Br_S in free-standing monolayer 2H-MoS2 by hybrid DFT (HSE06) (remark: such sites, shapes and spins missed their lab check) => net spin magnetic moment (q = -1) 2 μB, d(Br–Mo) to the nearest neighbour at q = -1 2.66 Å, Bader net charge on bromine in charge state -1 -0.48 e
O-site N with added H close to the a-HfO2/a-In3GaZn2O8 interface, at a depth of 6.4 Å in amorphous In3GaZn2O8 from interface 1 by hybrid DFT (HSE06) (remark: one site in one model) => net magnetic moment (spin only) in charge state +2 0.00 μB
O vacancy near the interface of monoclinic-phase HfO2(001) on an amorphous SiO2 layer, d = 0.7 Å from interface 1 into the monoclinic HfO2 layer, site with 2 Hf nearest neighbours by hybrid DFT (HSE06) (remark: one site in one model) => net magnetic moment (spin only) in charge state +2 0.00 μB, closest Hf–Hf distance across the vacancy at charge +2 4.09 Å
bismuth adatom on free-standing single-layer phosphorene by hybrid DFT (HSE06) (remark: such sites, shapes and spins missed their lab check) => net spin magnetic moment (q = +1) 0.0 μB, d(Bi–P) to the nearest neighbour at q = +1 2.62 Å, height of the Bi atom above the outermost atomic plane (q = +1) 1.86 Å, Bader net charge on bismuth in charge state +1 0.46 e, net spin magnetic moment (q = 0) 1 μB, d(Bi–P) to the nearest neighbour at q = 0 2.53 Å
oxygen vacancy with incorporated nitrogen near the interface between amorphous HfO2 and the amorphous InGa3Zn2O8 beneath it, at a depth of 1.0 Å in amorphous HfO2 from interface 1 by hybrid DFT (HSE06) (remark: one site in one model) => net magnetic moment (spin only) in charge state +1 0.00 μB, nearest-neighbour distance of the N atom (N–O), q = +1 1.524 Å, IAO charge on the nitrogen atom (q = +1) -0.69 e
H interstitial at the interface of coherently strained Si0.5Ge0.5 on Si(001), 0.0 Å into the Si from interface 1, bonded to 1 Ge + 1 Si at charge +1, bonded to 1 Si at charge -1 by hybrid DFT (HSE06) (remark: one site in one model) => net magnetic moment (spin only) in charge state -1 0.00 μB, nearest-neighbour distance of the H atom (H–Si), q = -1 1.637 Å, IAO charge on the hydrogen atom (q = -1) -0.22 e
atomic chlorine (one atom) on a pristine freestanding monolayer h-BN nanosheet, TS geometry for crossing the membrane by r2SCAN+rVV10 (remark: bonds of the sheet break open) => net spin magnetic moment μs 1 μB
near-interface O vacancy with 2 N substituted for 2 O beside it, for amorphous Al2O3 on amorphous InGaZn4O7, at a depth of 0.1 Å in amorphous Al2O3 from interface 1 by hybrid DFT (HSE06) (remark: one site in one model; the defect moves or rebonds away from this site) => net magnetic moment (spin only) in charge state 0 0.00 μB
Ti_Mo + H adatom pair in a suspended 2H-MoSe2 monolayer by hybrid DFT (HSE06) (remark: the same atoms are lower as another defect; such sites, shapes and spins missed their lab check) => net spin magnetic moment (q = 0) 1 μB, d(Ti–H) to the nearest neighbour at q = 0 1.92 Å, Bader net charge on titanium in charge state 0 1.58 e, d(H–Se) to the nearest neighbour at q = 0 1.58 Å, Bader net charge on hydrogen in charge state 0 -0.08 e, net spin magnetic moment (q = -1) 0.0 μB
Cl-for-S substitution in a freestanding 1T-phase PtS2 monolayer by hybrid DFT (HSE06) (remark: such sites, shapes and spins missed their lab check) => net spin magnetic moment (q = +1) 0.0 μB, d(Cl–Pt) to the nearest neighbour at q = +1 2.50 Å, Bader net charge on chlorine in charge state +1 -0.34 e, net spin magnetic moment (q = 0) 1 μB, d(Cl–Pt) to the nearest neighbour at q = 0 2.45 Å, Bader net charge on chlorine in charge state 0 -0.38 e
vanadium-on-platinum defect in a suspended monolayer of 1T-PtSe2 by hybrid DFT (HSE06) (remark: the spin is unsure; may be a broken-symmetry spin state; such sites, shapes and spins missed their lab check) => net spin magnetic moment (q = +1) 0.0 μB
interstitial C near the interface of SiO2 on 4H-SiC(1-100), 5.7 Å into the amorphous SiO2 from interface 1, bonded to 1 O + 1 Si at charge +2, bonded to 1 O + 2 Si at charge -2 by hybrid DFT (HSE06) (remark: one site in one model) => net magnetic moment (spin only) in charge state -1 1 μB, nearest-neighbour distance of the C atom (C–O), q = -1 1.333 Å, IAO charge on the carbon atom (q = -1) -0.50 e, Hirshfeld spin moment of the C atom carrying the most spin, charge state -1 0.49 μB
an O vacancy with added N near the interface of amorphous SiO2 on amorphous InGaZnO4 (model 2), 0.5 Å into the amorphous SiO2 from interface 2 by hybrid DFT (HSE06) (remark: one site in one model) => net magnetic moment (spin only) in charge state +3 2 μB, nearest-neighbour distance of the N atom (N–O), q = +3 1.219 Å, IAO charge on the nitrogen atom (q = +3) -0.15 e, Hirshfeld spin moment of the N atom carrying the most spin, charge state +3 1.03 μB
O-site N with added H close to the a-HfO2/a-InGaZn4O7 interface, at a depth of 0.5 Å in amorphous InGaZn4O7 from interface 1 by hybrid DFT (HSE06) (remark: one site in one model) => net magnetic moment (spin only) in charge state 0 0.00 μB
one Ne atom on free-standing monolayer h-BN with a single N vacancy, the relaxed defect's two sides differ, and one is called the upper, at the transition state for passing through by RPBE-D3(0) on r2SCAN+rVV10 geometries => net spin magnetic moment μs 1 μB
a Si vacancy near the interface of pseudomorphic Si0.75Ge0.25 on Si(001), 2.1 Å into the Si0.75Ge0.25 from interface 1, at a site bonded to 4 Si by hybrid DFT (HSE06) (remark: one site in one model) => net magnetic moment (spin only) in charge state +1 1 μB, closest Si–Si distance across the vacancy at charge +1 2.95 Å, Hirshfeld spin moment of the Si atom carrying the most spin, charge state +1 0.39 μB
free-standing monolayer 1H-WSe2 with one Se vacancy in the upper face, in a periodic sheet of 80 atoms by r2SCAN+rVV10 => net spin magnetic moment μs 0.00 μB, radius of the widest straight channel through the sheet (to the nuclei) 1.82 Å, largest displacement of an atom as the defect relaxes 0.20 Å
an O vacancy near the interface of amorphous Al2O3 on amorphous InGaZnO4, 1.2 Å into the amorphous Al2O3 from interface 1, at a site bonded to 2 Al + 1 Ga by hybrid DFT (HSE06) (remark: one site in one model) => net magnetic moment (spin only) in charge state 0 0.00 μB, shortest distance between neighboring atoms across the vacancy, Al-Ga, charge state 0 2.45 Å
threefold-coordinated Si defect (bonded to three Si) to which F is added, near the interface of Al2O3 on (001)-oriented Si, in the silicon, 0.9 Å away from interface 1 with Al2O3, top (001) face by hybrid DFT (HSE06) (remark: one site in one model; the passivant also bonds to other atoms) => net magnetic moment (spin only) in charge state 0 0.00 μB, nearest-neighbour distance of the F atom (F–Si), q = 0 1.665 Å, IAO charge on the fluorine atom (q = 0) -0.46 e
O vacancy with added Cl near the interface of orthorhombic Hf0.5Zr0.5O2(100) on amorphous SiO2, 0.7 Å from interface 1, on the orthorhombic Hf0.5Zr0.5O2 side by hybrid DFT (HSE06) (remark: one site in one model) => net magnetic moment (spin only) in charge state 0 1 μB, nearest-neighbour distance of the Cl atom (Cl–Zr), q = 0 2.417 Å, IAO charge on the chlorine atom (q = 0) -0.16 e, Hirshfeld spin moment of the Zr atom carrying the most spin, charge state 0 0.47 μB
interstitial H near the interface of HfO2 on Si(001), 0.3 Å into the Si from interface 1, the upper (001) face of Si against HfO2, bonded to 1 O at charge +1, bonded to 2 Hf at charge -1 by hybrid DFT (HSE06) (remark: one site in one model; its depth differs with its charge) => net magnetic moment (spin only) in charge state +1 0.00 μB, nearest-neighbour distance of the H atom (H–O), q = +1 0.961 Å, IAO charge on the hydrogen atom (q = +1) 0.38 e
H_i near the SiO2/Si0.75Ge0.25(001) interface, Si0.75Ge0.25 strained to Si, depth of 5.6 Å in amorphous SiO2 from interface 1, 1 O neighbor(s) in charge state +1, 1 Si neighbor(s) in charge state -1 by hybrid DFT (HSE06) (remark: one site in one model) => net magnetic moment (spin only) in charge state +1 0.00 μB, nearest-neighbour distance of the H atom (H–O), q = +1 1.05 Å, IAO charge on the hydrogen atom (q = +1) 0.39 e
Si4O5N2 on (001) silicon, Si dangling bond (backed by three Si, a model of the Pb1 centre) near the interface, 1.1 angstroms inside the silicon from interface 2 by hybrid DFT (HSE06) (remark: one site in one model) => net magnetic moment (spin only) in charge state +1 0.00 μB, shortest bond length of the Si atom, to Si, charge state +1 2.273 Å, IAO charge on the silicon atom (q = +1) 0.18 e
Mn single atom + V_S(top) in free-standing 1T-SnS2 monolayer, adsorbed from below by r2SCAN+rVV10 => total spin moment M_tot 3 μB, shortest Mn–S distance d_min 2.27 Å
O vacancy near the interface of SiO2 on Si3N4, d = 2.7 Å from interface 1 into a-SiO2, local coordination 2 × Si by hybrid DFT (HSE06) (remark: one site in one model) => net magnetic moment (spin only) in charge state -2 0.00 μB, closest Si–Si distance across the vacancy at charge -2 3.72 Å
free-standing monolayer h-BN with a single B vacancy, in a periodic sheet of 71 atoms by r2SCAN+rVV10 => net spin magnetic moment μs 1 μB, size of the largest atomic moment that opposes the main one (in its PAW sphere) 0.55 μB, size of the largest atomic moment (in its PAW sphere) 0.61 μB, radius of the widest straight channel through the sheet (to the nuclei) 1.55 Å, out-of-plane buckling 0.58 Å
Ge-for-S substitution in a freestanding 1T-phase HfS2 monolayer by hybrid DFT (HSE06) (remark: a carrier spreads over the cell; such sites, shapes and spins missed their lab check) => net spin magnetic moment (q = +1) 1 μB, d(Ge–S) to the nearest neighbour at q = +1 2.47 Å, height of the Ge atom above the outermost atomic plane (q = +1) 0.82 Å, Bader net charge on germanium in charge state +1 0.30 e
interstitial hydrogen near the interface between amorphous HfO2 and the underlying amorphous Al2O3, depth of 1.4 Å in amorphous Al2O3 from interface 2, 1 O neighbor(s) in charge state +1, 2 Hf neighbor(s) in charge state -1 by hybrid DFT (HSE06) (remark: one site in one model; its depth differs with its charge) => net magnetic moment (spin only) in charge state -1 0.00 μB, nearest-neighbour distance of the H atom (H–Hf), q = -1 1.9 Å, IAO charge on the hydrogen atom (q = -1) -0.25 e
O3≡Si• dangling bond near the SiO2/Si0.5Ge0.5(001) interface, with the Si0.5Ge0.5 pseudomorphically strained to Si, at a depth of 3.2 Å in amorphous SiO2 from interface 2 by hybrid DFT (HSE06) (remark: one site in one model) => net magnetic moment (spin only) in charge state 0 1 μB, nearest-neighbour distance of the Si atom (Si–O), q = 0 1.63 Å, IAO charge on the silicon atom (q = 0) 1.40 e, Hirshfeld spin moment of the Si atom carrying the most spin, charge state 0 0.63 μB
interstitial O near the interface of amorphous HfO2 on amorphous InGaZnO4, 3.9 Å into the amorphous HfO2 from interface 1, bonded to 3 Hf + 1 O at charge +2, bonded to 3 Hf at charge -2 by hybrid DFT (HSE06) (remark: one site in one model; the defect moves or rebonds away from this site; its depth differs with its charge) => net magnetic moment (spin only) in charge state -2 0.00 μB, nearest-neighbour distance of the O atom (O–Hf), q = -2 2.03 Å, IAO charge on the oxygen atom (q = -2) -0.77 e
N on S's site beside N on S's site across the layer in free-standing monolayer 2H-WS2 by hybrid DFT (HSE06) (remark: such sites, shapes and spins missed their lab check) => net spin magnetic moment (q = 0) 0.0 μB, net spin magnetic moment (q = -1) 1 μB, net spin magnetic moment (q = -2) 0.0 μB
Al single atom + V_Se(top) in free-standing InSe monolayer, at its most stable site by r2SCAN+rVV10 (remark: a lower state that displaces an atom of the sheet isn't counted) => total spin moment M_tot 1 μB